Compound  System  Functional  Principal value of the isotropic elastic dipole tensor, P, for q = +1 and E_F = E_VBM (positive = expansive) [eV]
zinc-blende gallium arsenide  W dopant on a Ga site, ground-state configuration in each charge state  DFT-r2SCAN  2.5